Calculated properties

MACE-MPA-0 (machine-learned potential) predicts that Sc6In2GaS3 (C2/m, monoclinic) has a bulk modulus B of 78 GPa.
DFT (LDA) gives K2S (Fm-3m) a bulk modulus B of 24 GPa.
DFT-PBEsol gives K2PbI4 (C2/m, monoclinic) a bulk modulus B of 12 GPa.
SevenNet-l3i5 (machine-learned potential) gives Ti4Zn (I4/mmm, tetragonal) a bulk modulus B of 116 GPa.
DFT (LDA) predicts that CsBiF4 (P4/mmm, tetragonal) has a bulk modulus B of 72 GPa.
PET-MAD-S 1.6 (machine-learned potential) gives MgHgSi2Sb4 (I-4, tetragonal) a bulk modulus B of 47 GPa.
MACE-MPA-0 (machine-learned potential) gives TiPdIn (P6_3/mmc, hexagonal) a bulk modulus B of 110 GPa.
DFT (r2SCAN) gives Y3Sc2GaN6 (Cmmm, orthorhombic) a bulk modulus B of 180 GPa.
DFT-PBEsol gives LiCd2GaSe4 (I-4) a bulk modulus B of 45 GPa.
DFT-PBEsol predicts that TaPdSi (Pnma, orthorhombic) has a bulk modulus B of 224 GPa.
DFT-PBEsol predicts that ZnHg2Cu3 (P-3m1, trigonal) has a bulk modulus B of 124 GPa.
SevenNet-l3i5+D3(BJ) (machine-learned potential) gives Mg2CdHgTe4 (P3m1) a bulk modulus B of 37 GPa.
PET-OMat-S (machine-learned potential) gives HgIn4Sb4Se (R3m) a bulk modulus B of 39 GPa.
MACE-MPA-0 (machine-learned potential) gives Sc4SnB2Se (P-6m2) a bulk modulus B of 72 GPa.
PET-MAD-S 1.6 (machine-learned potential) predicts that La2Ti4PdRh3 (Amm2, orthorhombic) has a bulk modulus B of 102 GPa.
PET-OMAD-S (machine-learned potential) predicts that cubic BaNbO3 (at 10 gigapascals) has a bulk modulus B of 224 GPa.
DFT (r2SCAN) predicts that Ti4NbCu3 (P4/mmm, tetragonal) (remark: doubtful) has a bulk modulus B of 134 GPa.
rVV10 gives HfSn2Se6 (C2/m, monoclinic) a bulk modulus B of 34 GPa.
DFT (r2SCAN) predicts that TiPdGe (Pnma, orthorhombic) has a bulk modulus B of 165 GPa.
MACE-MPA-0 (machine-learned potential) gives Ti3Ir2NiAl3 (P-62m, hexagonal) a bulk modulus B of 147 GPa.
SG4 gives Mg2SiGeAs4 (I-4, tetragonal) a bulk modulus B of 60 GPa.
DFT-PBEsol gives SrTa2S6 (P-31m, trigonal) a bulk modulus B of 44 GPa.
MACE-MPA-0 (machine-learned potential) gives VRuAgZn (F-43m) (remark: doubtful: the cell is unstable against strain in DFT) a bulk modulus B of 153 GPa.
MACE-MPA-0 (machine-learned potential) predicts that Mo2RuAl3 (P63/mmc) has a bulk modulus B of 181 GPa.